Formula & Space group & System & Functional & Calculated minimum direct band gap [eV] & measured \\
\hline
Al3AsSb2 & P-4m2, No. 115 & - & TPSS & 0.884 & - \\
MgO & - & uniaxial [111] strain of -2.4%, laterally clamped & PBE0@PBE & 7.720 & unstrained MgO (Fm-3m): band gap = 7.8 eV (direct) \\
α-O3W & P4/nmm, No. 129 & +1.5% [001] uniaxial strain & GW (G₀W₀@PBE) & 1.163 & unstrained O3W (P21/c): smallest direct gap = 3.5 eV (direct optical gap, photoelectrochemical) \\
tetragonal CsO4Re & I41/amd, No. 141 & - & AM05 & 4.483 & - \\